Computed values

Within r2SCAN+rVV10, Cs$_2$PuO$_2$Cl$_4$ (No. 12) is found to have a minimum Pu–O interatomic distance of 1.74 Å, a minimum Pu–Cl interatomic distance of 2.66 Å and a minimum Cs–O interatomic distance of 3.33 Å.